First-principles data

| Compound | Case | Theory | Remark | Largest change in O-O bond length on adsorption [Å] |
|---|---|---|---|---|
| O₃ on the bare Cu₂O(111) surface | associative (non-dissociative) adsorption at 0.81 nm⁻² | r2SCAN+rVV10 | the gap nearly closes, so it's sensitive to the cell and method; distant slab atoms move, so it may depend on the cell's size; the surface is metastable, as it has a lower form | 0.128 |